Within DFT-r2SCAN, Co_Al substitutional defect at the coincidence-site interface of RuAl(110) and TiN(111) with N termination of TiN (A = 1.64 nm² per solute, coincidence lattice of 13:21 surface meshes, azimuthal rotation 11.3°, TiN strained by 1.7% and -1.2%) (remark: this method missed its lab check; an idealized interface, with no sites tried inside the TiN; the host has moments that may be an artifact) is found to have a Rice-Wang change in work of separation per solute atom, solute on the RuAl fracture surface (negative if embrittling) of 0.05 eV and a change in work of separation per unit area, solute on the RuAl fracture surface of 0.00 J/m^2.
Within DFT-r2SCAN, N3≡Ga• + SH near the polar-face SiO2/GaN interface (in the GaN, 0.7 Å away from interface 1 with SiO2, gallium face (0001)) (remark: one site in one model; a metastable level in HSE06; a lower structure may be missing; the passivant also bonds to other atoms; a nearby site is lower; a lower state of another sort isn't counted; its depth differs with its charge; the same calculation in HSE06 missed its lab check) is found to have a Fermi level position above the GaN VBM where the stable charge state changes between +2 and +1 of 0.83 eV and a Fermi level position above the GaN VBM where the stable charge state changes between +1 and 0 of 0.08 eV.